Simulation summary

tetragonal (P42/nmc) ZrO2 with Zn on 3.12% of the cation sites and Mo on 3.12% of the cation sites, stress-free, one quasi-random Zr30ZnMoO64 cell
functional: GGA-PBEsol
remark: the same calculation in r2SCAN+rVV10 missed its lab check
total energy difference with respect to the polar Pca2_1 polymorph: 8.3 meV per formula unit

P21/c monoclinic phase of HfO2 with Mg dopants on 6.25% of cation sites and Nb co-dopants on 12.5%, 0 GPa, Hf26Nb4Mg2O64 quasirandom supercell, single configuration
functional: DFT-LDA
remark: not checked against measurements
total energy difference with respect to the polar Pca2_1 polymorph: -62.2 meV per formula unit

monoclinic Hf0.5Zr0.5O2, space group P21/c, doped with thulium (12.5% of cation sites) and containing 3.12% compensating oxygen vacancies, 0 GPa, Hf14Zr14Tm4O62 quasirandom supercell, single configuration
functional: r²SCAN
remark: not checked against measurements
total energy difference with respect to the polar Pca2_1 polymorph: -31.3 meV per formula unit

antipolar orthorhombic (Pbca) HfO2 with La on 12.5% of the cation sites and compensating vacancies on 3.12% of the O sites, with the dopants clustered on neighbouring sites, no external stress, supercell composition Hf28La4O62
functional: GGA-PBEsol
remark: not checked against measurements; the polar phase is strongly distorted
total energy difference with respect to the polar Pca2_1 polymorph: -13.3 meV per formula unit

Hf0.5Zr0.5O2:Y,H (P21/c monoclinic) with 6.25% cation-site Y and 3.12% anion-site H, 0 GPa, Hf15Zr15Y2O62H2 quasirandom supercell, single configuration
functional: DFT-LDA
remark: not checked against measurements
total energy difference with respect to the polar Pca2_1 polymorph: -35.7 meV per formula unit

monoclinic (P21/c) Hf0.5Zr0.5O2 with Ba on 6.25% of the cation sites and Nb on 12.5% of the cation sites, stress-free, one quasi-random Hf13Zr13Nb4Ba2O64 cell
functional: GGA-PBEsol
remark: not checked against measurements; the monoclinic phase is strongly distorted
total energy difference with respect to the polar Pca2_1 polymorph: -61.0 meV per formula unit

Mg-doped t-ZrO2 (P42/nmc) with 3.12% cation substitution, 1.56% charge-compensating and 1.56% uncompensated O vacancies per O site, 0 GPa, Zr31MgO62 quasirandom supercell, single configuration
functional: HSE06 on r2SCAN+rVV10 geometries
remark: the same calculation in r2SCAN+rVV10 missed its lab check
total energy difference with respect to the polar Pca2_1 polymorph: 17.4 meV per formula unit

Ti-doped antipolar orthorhombic Pbca Hf0.75Zr0.25O2 with 6.25% of the cation sites occupied by Ti, 0 GPa, Hf23Zr7Ti2O64 quasirandom supercell, single configuration
functional: GGA-PBEsol
remark: not checked against measurements
total energy difference with respect to the polar Pca2_1 polymorph: -13.5 meV per formula unit

P42/nmc-phase ZrO2 whose cation sites are 6.25% Eu and whose O sites are 1.56% vacant, the vacancies compensating the dopant, 0 GPa, Zr30Eu2O63 quasirandom supercell, single configuration
functional: DFT-LDA
remark: the same calculation in r2SCAN+rVV10 missed its lab check
total energy difference with respect to the polar Pca2_1 polymorph: -22.3 meV per formula unit

antipolar Pbca phase of HfO2 with Ba and W substituted on 6.25% and 6.25% of the cation sites, respectively, 0 GPa, Hf28Ba2W2O64 quasirandom supercell, single configuration
functional: HSE06 on r2SCAN+rVV10 geometries
remark: not checked against measurements
total energy difference with respect to the polar Pca2_1 polymorph: -5.4 meV per formula unit

non-polar Pbcn phase of Hf0.5Zr0.5O2 with 12.5% of the cations replaced by Al and 6.25% by Mo, 0 GPa, Hf13Zr13Al4Mo2O64 quasirandom supercell, single configuration
functional: r2SCAN+rVV10
remark: not checked against measurements
total energy difference with respect to the polar Pca2_1 polymorph: 2.2 meV per formula unit

antipolar Pbca phase of ZrO2 with Ga and V substituted on 9.38% and 9.38% of the cation sites, respectively, 0 GPa, Zr26Ga3V3O64 quasirandom supercell, single configuration
functional: r2SCAN+rVV10
remark: not checked against measurements; the polar phase is strongly distorted
total energy difference with respect to the polar Pca2_1 polymorph: 48.6 meV per formula unit

antipolar Pbca phase of Hf0.5Zr0.5O2 with Y and P substituted on 3.12% and 3.12% of the cation sites, respectively, 0 GPa, Hf15Zr15YPO64 quasirandom supercell, single configuration
functional: HSE06 on r2SCAN+rVV10 geometries
remark: not checked against measurements
total energy difference with respect to the polar Pca2_1 polymorph: 4.6 meV per formula unit

P42/nmc-phase Hf0.75Zr0.25O2 whose cation sites are 12.5% Y and whose O sites are 3.12% vacant, the vacancies compensating the dopant, 0 GPa, Hf21Zr7Y4O62 quasirandom supercell, single configuration
functional: HSE06 on r2SCAN+rVV10 geometries
remark: the same calculation in r2SCAN+rVV10 missed its lab check
total energy difference with respect to the polar Pca2_1 polymorph: -2.7 meV per formula unit

P21/c monoclinic phase of HfO2 with Ba dopants on 6.25% of cation sites and Nb co-dopants on 12.5%, 0 GPa, Hf26Nb4Ba2O64 quasirandom supercell, single configuration
functional: r²SCAN
remark: not checked against measurements
total energy difference with respect to the polar Pca2_1 polymorph: -69.1 meV per formula unit

antipolar Pbca phase of Hf0.5Zr0.5O2 with Sr and W substituted on 6.25% and 6.25% of the cation sites, respectively, 0 GPa, Hf14Zr14Sr2W2O64 quasirandom supercell, single configuration
functional: r2SCAN+rVV10
remark: not checked against measurements
total energy difference with respect to the polar Pca2_1 polymorph: -15.1 meV per formula unit

antipolar HfO2 (orthorhombic, Pbca, No. 61) with site occupancies of 3.12% La (cation) and 1.56% H (anion), 0 GPa, Hf31LaO63H quasirandom supercell, single configuration
functional: r2SCAN+rVV10
remark: not checked against measurements
total energy difference with respect to the polar Pca2_1 polymorph: -16.3 meV per formula unit

Pbca HfO2 with 6.25% La on the cation sublattice, charge-compensating vacancies on 1.56% of O sites and plane-by-plane dopant filling of adjacent cation planes perpendicular to the polar phase's b axis, no external stress, supercell composition Hf30La2O63
functional: DFT-LDA
remark: not checked against measurements
total energy difference with respect to the polar Pca2_1 polymorph: -16.3 meV per formula unit

nonpolar orthorhombic HfO2 (space group Pbcn) with La substituting 6.25% of the cations, 1.56% of the O sites vacant for charge compensation and a further 1.56% of the O sites vacant without compensation, 0 GPa, Hf30La2O62 quasirandom supercell, single configuration
functional: HSE06 on r2SCAN+rVV10 geometries
remark: not checked against measurements
total energy difference with respect to the polar Pca2_1 polymorph: 17.7 meV per formula unit

antipolar Pbca phase of Hf0.5Zr0.5O2 with Sc and V substituted on 9.38% and 9.38% of the cation sites, respectively, 0 GPa, Hf13Zr13Sc3V3O64 quasirandom supercell, single configuration
functional: r2SCAN+rVV10
remark: not checked against measurements
total energy difference with respect to the polar Pca2_1 polymorph: 10.5 meV per formula unit

P21/c monoclinic phase of HfO2 with Si dopants on 6.25% of cation sites and Sn co-dopants on 6.25%, 0 GPa, Hf28Si2Sn2O64 quasirandom supercell, single configuration
functional: HSE06 on r2SCAN+rVV10 geometries
remark: not checked against measurements; the polar phase is strongly distorted
total energy difference with respect to the polar Pca2_1 polymorph: -44.6 meV per formula unit

P21/c monoclinic phase of HfO2 with Si dopants on 3.12% of cation sites and Sn co-dopants on 3.12%, 0 GPa, Hf30SiSnO64 quasirandom supercell, single configuration
functional: r2SCAN+rVV10
remark: not checked against measurements
total energy difference with respect to the polar Pca2_1 polymorph: -39.6 meV per formula unit

tetragonal (P42/nmc) Hf0.5Zr0.5O2 co-doped with 6.25 at.% Sr and 12.5 at.% Nb (cation basis), 0 GPa, Hf13Zr13Nb4Sr2O64 quasirandom supercell, single configuration
functional: r2SCAN+rVV10
remark: this method missed its lab check; the tetragonal cell is distorted, and is tetragonal only on average
total energy difference with respect to the polar Pca2_1 polymorph: 11.3 meV per formula unit

P21/c monoclinic phase of HfO2 with Mg dopants on 3.12% of cation sites and Nb co-dopants on 6.25%, 0 GPa, Hf29Nb2MgO64 quasirandom supercell, single configuration
functional: DFT-LDA
remark: not checked against measurements
total energy difference with respect to the polar Pca2_1 polymorph: -47.8 meV per formula unit

tetragonal (P42/nmc) Hf0.5Zr0.5O2 with Ga on 3.12% of the cation sites and P on 3.12% of the cation sites, stress-free, one quasi-random Hf15Zr15GaPO64 cell
functional: GGA-PBEsol
remark: the same calculation in r2SCAN+rVV10 missed its lab check
total energy difference with respect to the polar Pca2_1 polymorph: -26.3 meV per formula unit

monoclinic Hf0.5Zr0.5O2, space group P21/c, doped with thulium (6.25% of cation sites) and containing 1.56% compensating oxygen vacancies, 0 GPa, Hf15Zr15Tm2O63 quasirandom supercell, single configuration
functional: r²SCAN
remark: not checked against measurements
total energy difference with respect to the polar Pca2_1 polymorph: -47.8 meV per formula unit

t-phase HfO2 (P42/nmc) anion-doped with Se on 1.56% of the anion sublattice, no external stress, supercell composition Hf32O63Se
functional: r2SCAN+rVV10
remark: this method missed its lab check; the tetragonal cell is distorted, and is tetragonal only on average
total energy difference with respect to the polar Pca2_1 polymorph: 71.6 meV per formula unit

non-polar orthorhombic (Pbcn) HfO2 with Ga on 9.38% of the cation sites and V on 9.38% of the cation sites, stress-free, one quasi-random Hf26Ga3V3O64 cell
functional: HSE06 on r2SCAN+rVV10 geometries
remark: not checked against measurements
total energy difference with respect to the polar Pca2_1 polymorph: -42.6 meV per formula unit